Calculated properties

InAlP2 [P-4m2], -1% biaxial strain in the (001) plane
functional: PBEsol
lowest zone-centre optic mode frequency (negative when imaginary): 95.43 1/cm
average ε∞: 9.504

TiWCP [R3m]
functional: PET-MAD-S 1.6 (machine-learned potential)
bulk modulus K: 210 GPa

BaSr2Ti2SnO9 [P3m1]
functional: PET-OMat-S (machine-learned potential)
V/N: 13 Å³/atom

cubic perovskite SrNbO3, -0.5% uniaxial strain along [110]
functional: LDA
lowest zone-centre optic mode frequency (negative when imaginary): 101.5 1/cm

ZrTi3O8 [C222], +2.4% shear strain between [100] and [010]
functional: r²SCAN
remark: doubtful: the cells may differ in a second way, such as a distortion that only some of them made, so their differences needn't come from the stated change
hole effective mass mh* harmonically averaged over directions: 2.602 m_e

GaAlN2 [P3m1], -3% biaxial strain in the (0001) plane
functional: revPBE+D3(BJ)
theoretical minimum vertical band gap: 2.814 eV

titanium orthosilicate [C2], +1% biaxial strain in the (010) plane
functional: PBEsol
ΔE vs. the undeformed cell: 0.344 meV per atom
average in-plane normal stress (+ tensile, − compressive): 0.505 GPa

Ga2PSb [P3m1], -1% biaxial strain in the (0001) plane
functional: PBE
near-Fermi-level density of states (DOS, window half-width ≈ 0.2 eV): 0.057 states/eV per atom
ΔE vs. the undeformed cell: 2.259 meV per atom
average in-plane normal stress (+ tensile, − compressive): -1.364 GPa

WMoS2Se2 [Pm], +3% biaxial strain in the (001) plane
functional: GFN1-xTB (tight binding)
V/N: 19 Å³/atom

KBiO2 [P4mm]
functional: SevenNet-l3i5+D3(BJ) (machine-learned potential)
remark: doubtful: it relaxed to a cell whose proportions differ from the given one's by over 8%; without LO-TO splitting
highest optical phonon frequency at Γ: 327 1/cm

CuInPCl [P-6m2]
functional: PBE
theoretical density: 4.226 g/cm3
average nearest-neighbor distance: 2.609 Å
a-axis length: 4.520 Å
c-axis length: 5.437 Å
average distance from the Cu site to its 2 nearest neighbors: 2.609 Å

AlB7As8 [Imm2]
functional: LAK
electron effective mass m*: 0.30 m_e